{"compound": "(0 1 0)-oriented monoclinic ordered NaCl0.8Br0.2 surface", "space_group": "C2/m, monoclinic", "system": "8.0 Å slab", "method": "HSE06", "theoretical Eg^dir [eV]": 5.284}
{"compound": "(11-20)-oriented hexagonal Hf4AuGeN2 surface", "space_group": "P-6m2, hexagonal", "system": "4.8 Å slab", "method": "r2SCAN", "density of states within about 0.2 eV of the Fermi energy [states/eV per atom]": 0.606}